Calculations on vacancy-mediated migration of cobalt in NiAl in Pm3̄m (on the Ni sublattice, in a pair with one Ni vacancy) with PBEsol on r2SCAN geometries yield a magnetic moment of Co (in the lowest state) of 0.0 μB.

With r²SCAN, we obtain for Co on Ti's site in Ti5Si3 in P63/mcm (the lowest of the inequivalent sites) a magnetic moment of Co of 1.36 μB, a relaxation volume of -7.8 Å³, a shortest Co-Ti distance of 2.53 Å and a shortest Co-Si distance of 2.55 Å.